Computed values

CHf in Fm-3m, Re interstitial defect; RPBE on r²SCAN geometries (remark: not checked against measurements); Re defect formation energy (reference: elemental bulk Re) 9.61 eV
N2TaTi in I4_1/amd, bound O–vacancy pair, with the vacancy on the N site,; PBEsol on rescaled r²SCAN geometries (remark: not checked against measurements; the real crystal is probably full of vacancies, unlike this ideal one); common logarithm of the vacancy content per matrix atom that puts half of the O in O–vacancy complexes at 100 °C -70.7; common logarithm of the vacancy content per matrix atom that puts half of the O in O–vacancy complexes at 400 °C -39.5; common logarithm of the vacancy content per matrix atom that puts half of the O in O–vacancy complexes at 800 °C -25.1
bare (001) surface of monoclinic HfO2, surface O atom (bonded to 2 Hf, and to Zr of the adsorbate; 0.1 Å above the adsorbate-free surface's top heavy atom) beside intact adsorbed ZrCl4, coverage 0.95 per nm²; r²SCAN ΔSCF on r²SCAN+rVV10 geometries (remark: its lab check passed, but had no case like this; the surface is metastable, as it has a lower form; partly dissociated, with a bond stretched by over 18%; a bond of the surface opens); binding energy E_b of the oxygen 1s level with respect to the vacuum level of the surface without adsorbates (calibrated to one measured line) 535.58 eV; O 1s binding energy shift relative to the substrate peak -0.47 eV; initial-state contribution to the O 1s core-level shift relative to the substrate peak -0.37 eV; relaxation contribution to the O 1s chemical shift with respect to the substrate peak -0.10 eV
hydroxylated hexagonal La2O3(0001) at a coverage of 10.0 OH per nm², band of the bend of OH bonded to Hf and two La (the highest in wavenumber of 3 such; one mode per cell) at the reacting site after the step O-H* + HfCl4 → O-HfCl3* + HCl, 1.2 nm² cell; rev-vdW-DF2 (remark: not checked against measurements; one of several forms of this termination; the product may have lower forms); out-of-plane IR intensity per cell 69 km/mol
gas-phase reaction LaCp2Br → LaCp2 + Br; a collision-limit estimate on r²SCAN-D4//PBE0-D3(BJ) (remark: not checked against measurements); log10 of the upper-bound first-order rate constant (s⁻¹) in the high-pressure limit at 200 °C -33.9; log10 of the upper-bound first-order rate constant (s⁻¹) in the high-pressure limit at 300 °C -25.1; log10 of the upper-bound first-order rate constant (s⁻¹) in the high-pressure limit at 400 °C -18.8
surface reaction CH3OH* → CH3* + OH* on Ru(0001) precovered with 1.3 (Cp)/nm², 1.59 nm² cell; harmonic transition-state theory on r²SCAN+rVV10//rev-vdW-DF2 (remark: the same calculation in rev-vdW-DF2 missed its lab check on clean surfaces' barriers; a structure isn't fully relaxed; a lower path, on which other bonds change too, may exist); log10 k_f(200 °C) in s⁻¹ 0.5; log10 k_f(300 °C) in s⁻¹ 3.0; log10 k_f(400 °C) in s⁻¹ 4.7; lg(k_rev/s⁻¹) at 300 °C, site-normalised, unit coverages -7.3; log10(reaction probability per collision from the gas) at 300 °C, site blocking by the layer ignored -6.3
CuAu-type In0.5Ga0.5As, Fe replacing Ga, net spin 5 μB at charge 0 and 4 μB at charge -1; DD-r²SCAN (remark: such values missed their lab check); vertical PL energy, conduction band electron captured by the defect at q = 0 0.12 eV; vertical defect-to-conduction-band transition energy, initial charge -1 0.28 eV; photon energy of vertical emission on hole capture at charge -1, if radiative 0.37 eV; vertical absorption energy for exciting a valence band electron to the defect at charge 0 0.53 eV
polar o-phase (Pca21) Hf0.5Zr0.5O2 containing uncompensated O vacancies at a site concentration of 3.12%, (001) film at -2% biaxial strain, one quasi-random Hf16Zr16O62 cell; r²SCAN+rVV10; average Bader charge of Hf 2.71 e; average Bader charge of Zr 2.55 e; average Bader charge of O -1.36 e
wurtzite AlN in P63mc, Li on Al's site next to S on N's site, charge +2, spin 3/2, about C3v symmetry, nucleus: S with 3 Al at 2.27 Å and 1 Li at 2.30 Å, part of the defect, 2.98 Å from the atom with the most spin; r²SCAN on HSE06 geometries (remark: the ground state is unsure); C_Q(³³S) -3.63 MHz; spin-up minus spin-down electron count in the atom's Voronoi cell 0.182 electrons
TiC in Fm-3m, Rh migration by the vacancy mechanism, on C's site, paired with a vacancy of C; r2SCAN meta-GGA (remark: not checked against measurements; activation energies built on it missed their lab check); migration barrier in all three dimensions 2.63 eV; highest transition-state energy among the impurity hops, referenced to the ground-state impurity–vacancy complex 2.63 eV
bixbyite In2O3 in Ia-3, Ag replacing In, charge +1, spin 1/2, on the In site with 6 O at a mean 2.18 Å, about Ci symmetry, nucleus: O with 3 In at 2.14 to 2.20 Å and 1 Ag at 2.24 Å, 2.24 Å from the atom with the most spin, mean of 2 alike; PBEsol on HSE06 geometries; ¹⁷O A_iso -42.0 MHz; anisotropic ¹⁷O hyperfine coupling constant b (A∥ = a + 2b) -35.8 MHz; electric quadrupole interaction constant eQV_zz/h of O-17 -3.02 MHz; spin-up minus spin-down electron count in the atom's Voronoi cell 0.235 electrons
CN4Si2 in Aea2, Mo interstitial defect; r²SCAN with HSE06 band edges (remark: a lower state may be missing; less sure for a partly filled d or f shell; an unsure finite-size correction; the carriers may be the host's own; a charge may not be stable; the host's gap may be too narrow); (2−/3−) CTL above the VBM 5.23 eV; (2−/3−) CTL below the CBM 0.54 eV
reaction Si(CH3)2(N(C(CH3)(NCH(CH3)2))(CH(CH3)2))* → iPr-amd* + Si(CH3)2* on Co(0001), iPr-amd: N,N'-diisopropylacetamidinate; r²SCAN+rVV10//rev-vdW-DF2 (remark: the same calculation in rev-vdW-DF2 missed its lab check; its magnetic state may differ from rev-vdW-DF2's); activation energy from the adsorbed reactant 0.69 eV
gaseous pyridazine; G0W0@ωB97X-D3(BJ)//ωB97X-D3(BJ); E_B of occupied level 7 (numbered from the HOMO, degenerate levels grouped) 15.0 eV; E_B of occupied level 8 (numbered from the HOMO, degenerate levels grouped) 16.6 eV; E_B of occupied level 9 (numbered from the HOMO, degenerate levels grouped) 17.2 eV; E_B of occupied level 10 (numbered from the HOMO, degenerate levels grouped) 18.1 eV
amorphous gallium-zinc oxide (5:1 Ga:Zn), O atom (neighbours Ga at 1.83 Å (which has 4 O), Ga at 1.93 Å (5 O), Ga at 1.94 Å (5 O)), defect-free, quenched sample 8, 1 eV broadening, energy scale calibrated to ZnO's measured peak; r²SCAN with half a core hole (remark: not checked against measurements; a learned potential made the glass); absolute height of the 1st of 2 peaks in the oxygen K-edge absorption spectrum 1.11 Mb; cross section at the 2nd of 2 maxima in the O K-edge NEXAFS 0.98 Mb
SiCl* dissociation to Cl* and Si* on the Rh(100) surface; rev-vdW-DF2; length of the breaking Si-Cl bond in the transition state 2.67 Å; transition-state imaginary-mode wavenumber with immobile slab atoms, sign dropped 98 cm-1; net charge on the adsorbate at the saddle point (Bader partitioning) 0.44 e; E_ZPE(TS) − E_ZPE(IS) -0.02 eV
pristine β-Si3N4(0001), etch step PF3(g) → F (on 1 Si) + PF2 (on 1 N and 1 Si) (PF3 breaking its P-F bond), 1.50 nm² cell; r²SCAN+rVV10 (remark: not checked against measurements; a barrierless path may exist; the path starts from an adduct; the saddle covers only a later part of the step; the saddle covers only part of the step; the surface is metastable, as it has a lower form); E_a (reverse) 3.07 eV
m-O2Zr, pair made of Cl replacing O and Sr replacing Zr, in its lowest form at each charge; HSE06 hybrid DFT (remark: not checked against measurements); (1−/2−) CTL above the VBM 5.07 eV; pressure derivative of the (-1/-2) level position above the valence-band maximum 12 meV/GPa; pressure derivative of the (-1/-2) level depth below the conduction-band minimum -16 meV/GPa
amorphous SiO2 with 4.1 OH/nm², band of the bend of OH bonded to Si (mixed with the motion of the slab's own bonds; Si-O stretch of OH bonded to Si; the 2nd highest in wavenumber of 3 such; one mode per cell) at the reacting site before the step O-H* + Si(nPr)(OMe)3 → O-Si(OMe)3* + C3H8, 1.5 nm² cell; rev-vdW-DF2 (remark: not checked against measurements; one small patch, and a learned potential made the glass; less sure, as it couples to atoms that were held); out-of-plane IR intensity per cell 62 km/mol
vacant indium site near the boundary between the Al2O3 overlayer and arsenic-terminated In0.5Ga0.5As(001), 8.4 Å into the In0.5Ga0.5As from interface 2, the lower As-terminated (001) face of In0.5Ga0.5As against Al2O3, at a site bonded to 4 As; TASK (remark: one site in one model; the defect moves or rebonds away from this site; not converged with the cell's size; the same calculation in HSE06 missed its lab check); effective Hubbard correlation energy U of the defect at charge +2 -0.43 eV; effective Hubbard correlation energy U of the defect at charge +1 1.00 eV
ZB InP, In-on-P antisite, net spin 2 μB at charge 0 and 1 μB at charge -1; r2SCAN meta-GGA (remark: such barriers missed their lab check, and real ones can be far lower); electron capture barrier from Marcus theory (initial charge state 0) 0.00 eV; hole capture barrier from Marcus theory (initial charge state -1) 0.36 eV
amorphous gallium-zinc oxide (1:1 Ga:Zn), O atom (bonded to 2 Ga and 1 Zn; to 2 Ga and 2 Zn without the defect; 3.43 Å from the defect) at an O vacancy (charge +2; the missing O was bonded to 2 Ga and 1 Zn; nearest metals Zn at 2.1 Å, Ga at 2.1 Å, Ga at 2.5 Å, Ga at 3.1 Å and Ga at 3.7 Å); LAK on r²SCAN geometries (remark: such values missed their lab check; a learned potential made the glass; includes a lasting rearrangement of the glass; the sign means little, as η is near 1); ¹⁷O quadrupole coupling constant (C_Q) 3.59 MHz
pristine Au(111), ordered monolayer of the phosphonic acid C12H24F3O3P (R-PO(OH)2 → RPO3H* + ½ H2, R = 12,12,12-trifluorododecyl), 3.43 molecules per nm², 1 per cell; rev-vdW-DF2 (remark: this kind of calculation missed its lab check; such tilts were far too large; without the herringbone reconstruction); polar angle of the tail axis measured from the substrate normal 52 °
acid dissociation [Hf(H3SiO4)(OH)(H2O)5]²⁺ ⇌ [Hf(H3SiO4)(OH)2(H2O)3]⁺ + H2O + H⁺ in water, ligand, in any protonation state: silicate; PBE0-D3(BJ)/SMD//B3LYP-D4 with no outer waters and a literature proton hydration energy (remark: the same calculation in ωB97M-V/SMD missed its lab check; the method's mean absolute error on like measurements is 4.1 log units); pK_a at 25 °C -2.5
zinc-blende GaAs in F-43m, Sn on Ga's site next to a vacancy of Ga, charge -1, spin 1/2, about C1 symmetry, nucleus: As with 3 Ga at 2.42 to 2.45 Å, 3.65 Å from the atom with the most spin; PBEsol on HSE06 geometries (remark: probably depends on the cell's size; sensitive to the k-mesh; the isotropic part lacks core polarization; in a test radical the isotropic part was over 25% off the all-electron value); isotropic part of the ⁷⁵As hyperfine interaction 94.5 MHz; axial component T of the As-75 hyperfine tensor (A∥ = a_iso + 2T) 18.0 MHz
α-Al2O3 in R-3c, Ca on Al's site next to Hf on Al's site, charge +1, spin 1/2, about C1 symmetry, nucleus: O with 4 Al at 1.87 to 2.18 Å and 1 O at 2.12 Å, with the most spin; r²SCAN on HSE06 geometries; electric quadrupole interaction constant eQV_zz/h of O-17 -7.18 MHz; spin-up minus spin-down electron count in the atom's Voronoi cell 0.441 electrons
surface decomposition of SiH2I2* to SiHI2* + H* on the Si termination of Mo5Si3(110); harmonic transition-state theory on r²SCAN+rVV10//rev-vdW-DF2 (remark: the same calculation in rev-vdW-DF2 missed its lab check on barriers; it probably has a faster way to split; further bonds break past the saddle); log10 k_f(200 °C) in s⁻¹ 3.9; log10 k_f(300 °C) in s⁻¹ 5.6; log10 k_f(400 °C) in s⁻¹ 6.7; lg(k_rev/s⁻¹) at 300 °C, site-normalised, unit coverages 1.1; log10 of the reaction probability per gas-surface collision at 300 °C 0.0
additional yttrium atom in the amorphous HfO2 matrix, charge +3, mean over cells; DD-PBE0 on r²SCAN geometries (remark: not checked against measurements; a learned potential made the glass; a lower path may be missing; the glass settles at the lowest site, which raises the barrier); activation barrier for moving 10 Å from the ground-state site 5.08 eV
AlIr in Pm-3m, freestanding [111]-oriented nanowire, 2 nm in diameter,, 122 atoms per repeat, as Al61Ir61, 300 K, current along the wire; RPBE on rescaled r²SCAN geometries (remark: not checked against measurements); Sharvin conductance at a Fermi-level offset of -0.2 eV 8.52 G₀; Sharvin conductance at a Fermi-level offset of -0.1 eV 7.82 G₀; Sharvin conductance at a Fermi-level offset of +0.1 eV 12.7 G₀; Sharvin conductance at a Fermi-level offset of +0.2 eV 14.5 G₀
Cl elimination from adsorbed SiH2Cl2 to adsorbed SiH2Cl on Si-terminated Mo3Si(110) already carrying 8.9 Cl/nm², 1.35 nm² cell; harmonic transition-state theory on optB88-vdW//rev-vdW-DF2 (remark: the same calculation in rev-vdW-DF2 missed its lab check on clean surfaces' barriers; it may split as it lands; the layer rearranges into a higher form than its reference, and a lower one may exist; DFT didn't follow the whole path); log10 k_f(200 °C) in s⁻¹ -22.1; log10 k_f(300 °C) in s⁻¹ -16.3; log10 k_f(400 °C) in s⁻¹ -12.2
S2Sn in P-3m1, 1T polytype, in tension along [10-10], other stresses relaxed; HSE06 on r²SCAN+rVV10 geometries (remark: past the first instability in r2SCAN+rVV10; on a coarse k-mesh that may miss the band edges); electronic gap at the ideal-strength point (r2SCAN+rVV10) 1.54 eV
RuTi in Pm-3m, vacancy-mediated Nb diffusion, on Ru's site, paired with a vacancy of Ru; PBEsol on r²SCAN geometries (remark: not checked against measurements; a structure wasn't relaxed in its final electronic state); binding energy of the solute–vacancy pair (positive values mean binding) -0.09 eV